First-principles data

Compound; Space group; Functional; CIE 1976 lightness; a* coordinate in CIELAB color space; CIELAB b*; CIELAB chroma C*
Zr2ZnGa3; Fmmm; r2SCAN; 75; 0.00; 2; 2
Mg₄RuGa₅; I4mm, #107; r2SCAN; 85; 0.00; 0.00; 1